Calculated properties

- amorphous InGaZnO4 cooled from the melt at 3 K/ps, Ga atom (bonded to 4 O; to 5 O without the defect; 2.58 Å from the defect) at an O vacancy (charge +2; the missing O was bonded to 2 In, 1 Ga and 1 Zn; nearest metals Zn at 2.0 Å, In at 2.4 Å, Ga at 2.6 Å, In at 2.8 Å and Zn at 3.2 Å): LAK on r²SCAN geometries (remark: such values missed their lab check; a learned potential made the glass) quadrupole coupling C_Q of ⁷¹Ga 27.5 MHz